Diethyl sulfide adsorbed on amorphous HfO2 with 6.7×10¹⁴ OH/cm² (supercell area 1.19 nm², p_gas = 10 Pa) was studied in transition-state theory on rev-vdW-DF2//r²SCAN+rVV10 (remark: not checked against measurements; one patch of a glass that a learned potential made), where its log10 of the equilibrium fractional coverage by the intact molecule, ignoring reactions (250 °C) equals -3.6.
(cyclopentadienyl)tris(dimethylamido)zirconium adsorbed on a full inhibitor layer of aniline (bound by aniline → C6H6N* + ½ H2; 2.0 per nm²), less one molecule per cell, on clean (110) facet of W (supercell area 1.48 nm², p_gas = 10 Pa) was studied in transition-state theory on optB88-vdW//r²SCAN+rVV10 (remark: not checked against measurements; with estimated vibrations), where its log10 of the equilibrium fractional coverage by the intact molecule, ignoring reactions (250 °C) equals -6.2.